Simulation summary

Formula	Symmetry	System	Method	Remark	Result
monoclinic copper chromium thiophosphate (CuCrP₂S₆)	No. 14	(001) facet, terminated by 6 S over Cu	r²SCAN+rVV10	-	outer atoms move out from slab middle (S) 0.01 Å
orthorhombic barium metavanadate (BaV₂O₆)	No. 21	-	r²SCAN	-	computed band gap 3.14 eV
cubic AlIn₇As₈	No. 216	substitutional Mg on the Al site (Mg_Al)	HSE06	-	transition level above valence band (0/-1) 0.04 eV; transition level below conduction band (0/-1) 0.66 eV
monoclinic Mo₃W₈Ta	No. 12	(201̄) facet, terminated by a half-occupied layer of Ta over Mo	r²SCAN	-	outer atoms move out from slab middle (Ta) -0.09 Å
ScMgPt2Ga4	Amm2	(102) surface, ending in Sc over Ga	r²SCAN	-	work function 3.84 eV
tetragonal MgSrSbF	No. 129	H interstitial (Hᵢ)	HSE06	-	transition level above valence band (+1/-1) 0.64 eV; transition level below conduction band (+1/-1) 1.04 eV
Ni₀.₇₅Fe₀.₂₅CO₃	No. 167	randomly substituted solid solution	r²SCAN+U	-	mean nearest neighbour distances (Ni–O) 2.08 Å; mean nearest neighbour distances (Fe–O) 2.13 Å
2H-copper scandium oxide	No. 194	substitutional Co on the Sc site (Co_Sc), growth conditions giving the lowest defect formation energy	r²SCAN with HSE06 band edges	-	formation energy with Fermi level at valence band top (charge 0) 0.82 eV; formation energy with Fermi level at valence band top (charge -1) 2.05 eV; formation energy with Fermi level at valence band top (charge -2) 5.49 eV
8H-ZnS	P63mc	Zn vacancy, site 2b at 1/3 2/3 0.12	r²SCAN with HSE06 band edges	further charges may be stable	zero phonon line (electron capture at charge -1) 2.06 eV; relaxation energy (electron capture at charge -1) 0.41 eV; mean phonon energy (electron capture at charge -1) 29 meV; lower bound on the Huang Rhys factor (electron capture at charge -1) 14.2; classical barrier to nonradiative capture (electron capture at charge -1) 1.68 eV; emission peak if radiative (electron capture at charge -1) 1.65 eV
ZnPt3O6	Cmmm	neutral Zn vacancy, Zn-rich	r²SCAN	-	formation energy 3.12 eV
θ-aluminum(III) oxide	-	migration of the Au interstitial, singly positive	RPA+ on r²SCAN's orbitals	this method missed its lab check	migration barrier (along [0 1 0]) 0.40 eV
La2Ni2Zn	Immm	(101) surface, ending in half a plane of Zn over La	r²SCAN	-	surface energy 1.07 J/m²